Simulation summary

Q: What does LAK on r2SCAN geometries give for an O atom (bonded to 2 In and 1 Zn; 3.88 Å from the defect) at interstitial H (charge -1; as H on metal; nearest metals Zn at 1.7 Å, Zn at 1.7 Å, Zn at 2.9 Å, Zn at 3.1 Å and Zn at 3.2 Å) in a-InZnO (In:Zn = 1:5) (remark: such values missed their lab check; a learned potential made the glass; usually not the lowest form at this charge)?
A: The ¹⁷O quadrupolar coupling constant C_Q is 4.09 MHz.

Task: estimate the r2SCAN with semicore states result for an O atom (bonded to 2 In, 1 Ga and 1 Zn at 1.94 to 2.30 Å) in amorphous InGaZnO_x (In/Ga/Zn molar ratio 1/2/1) (non-defective cell, melt-quench realization 8) (remark: such values missed their lab check; a learned potential made the glass).
Answer: ¹⁷O quadrupolar coupling constant C_Q -1.77 MHz

Q: What does HSE06 on r2SCAN geometries give for an O atom (bonded to 1 In and 2 Ga; 2.76 Å from the defect) at an O vacancy (charge +2; the missing O was bonded to 1 In, 1 Ga and 1 Zn; nearest metals Ga at 2.4 Å, Zn at 2.6 Å, In at 2.6 Å, Ga at 2.8 Å and Ga at 2.9 Å) in amorphous InGaZnO_x (In/Ga/Zn molar ratio 1/4/1) (remark: such values missed their lab check; a learned potential made the glass)?
A: The ¹⁷O quadrupolar coupling constant C_Q is 5.93 MHz.

Task: estimate the r2SCAN with semicore states result for an O atom (bonded to 1 Ga and 3 Zn at 1.88 to 2.12 Å) in a-GaZnO (Ga:Zn = 1:5) (non-defective cell, melt-quench realization 5) (remark: such values missed their lab check; a learned potential made the glass).
Answer: ¹⁷O quadrupolar coupling constant C_Q 1.78 MHz

Task: estimate the HSE06 on r2SCAN geometries result for an O atom (bonded to 3 In and 1 Ga; 3.42 Å from the defect) at interstitial H (charge -1; as a hydroxyl; nearest metals Ga at 2.3 Å, Ga at 2.6 Å, In at 2.6 Å, In at 2.9 Å and Ga at 3.1 Å) in a-InGaO (In:Ga = 1:1) (remark: such values missed their lab check; a learned potential made the glass; metals trap two of the electrons, and in HSE06 such forms are almost never as stable as charge +1; includes a lasting rearrangement of the glass).
Answer: ¹⁷O quadrupolar coupling constant C_Q 1.77 MHz

Task: estimate the DFT (r2SCAN) result for an O atom (bonded to 1 Ga and 2 Zn; 3.21 Å from the defect) at interstitial H (charge -1; as a hydroxyl; nearest metals Zn at 2.3 Å, Ga at 2.4 Å, Ga at 2.5 Å, Ga at 2.7 Å and Ga at 2.8 Å) in a-GaZnO (Ga:Zn = 2:1) (remark: such values missed their lab check; a learned potential made the glass; metals trap two of the electrons; includes a lasting rearrangement of the glass).
Answer: ¹⁷O quadrupolar coupling constant C_Q 4.46 MHz and electric field gradient asymmetry parameter 0.66

Q: What does HSE06 on r2SCAN geometries give for an O atom (bonded to 1 In and 2 Ga; to 2 In and 2 Ga without the defect; 2.53 Å from the defect) at interstitial H (charge -1; as H on metal; nearest metals In at 1.8 Å, In at 1.9 Å, Ga at 2.9 Å, Ga at 3.0 Å and Ga at 3.1 Å) in amorphous InGaZnO_x (In/Ga/Zn molar ratio 3/2/1) (remark: such values missed their lab check; a learned potential made the glass; usually not the lowest form at this charge; includes a lasting rearrangement of the glass)?
A: The ¹⁷O quadrupolar coupling constant C_Q is 4.62 MHz.

Task: estimate the DFT (r2SCAN) result for an O atom (bonded to 3 Ga; 3.22 Å from the defect) at an O vacancy holding one H (charge +1; as H on metal; the missing O was bonded to 3 Ga; nearest metals Ga at 1.9 Å, Ga at 2.1 Å, Ga at 2.4 Å, Ga at 3.4 Å and Ga at 3.6 Å) in a-InGaO (In:Ga = 1:5) (remark: such values missed their lab check; a learned potential made the glass; includes a lasting rearrangement of the glass).
Answer: ¹⁷O quadrupolar coupling constant C_Q 3.75 MHz and electric field gradient asymmetry parameter 0.54